First-principles data

formula & system & functional & remark & bond-averaged H-F ICOHP for added H atoms with F coordination number 1 [eV] & mean ICOBI per H–F bond, added H with 1 F neighbours \\
\hline
diamond(111), with one H on each top C atom, after adsorbing 6.8 HF per nm² & 0.88 nm² surface cell & r2SCAN+rVV10 & a rebuilt layer, which a real surface needn't reach; from a provisional projection & -8.93 & 0.61 \\